Formula; System; Method; Remark; Result
amorphous oxide of In and Ga in the atomic ratio 1:2; "In atom (bonded to 7 O; to 6 O without the defect; 2.62 Å from the defect) at interstitial H (charge -1; as a hydroxyl; nearest metals Ga at 2.4 Å, In at 2.6 Å, Ga at 2.7 Å, Ga at 2.8 Å and Ga at 3.1 Å)"; DFT-r2SCAN; "not checked against measurements; a learned potential made the glass; metals trap two of the electrons, and in HSE06 such forms are almost never as stable as charge +1; includes a lasting rearrangement of the glass; without the cell's charged background, about 0.2 eV higher per unit of positive charge; with the core hole its sign may differ"; "initial-state In 1s core-level shift (CLS) from the mean In binding energy in the defect-free film 0.57 eV; In 1s binding energy shift without final-state effects, relative to the same atom in the absence of the defect 0.00 eV"
4H-SiC(0001), with one OH on each top Si atom; ordered monolayer of the aminosilane C10H12F5NSi (O-H* + R-SiMe2(NMe2) → O-SiMe2R* + HNMe2, R = pentafluorophenyl), areal density 2.44 nm⁻², 1-molecule supercell; r²SCAN+rVV10 on rev-vdW-DF2 geometries; "this kind of calculation missed its lab check; on the hexagonally stacked one of this polytype's two terraces; such changes were mostly too negative; the uncoated slab has two close forms, which differ in work function"; surface-dipole contribution to the work function change on coating (vacuum-level step, no band bending) 0.80 eV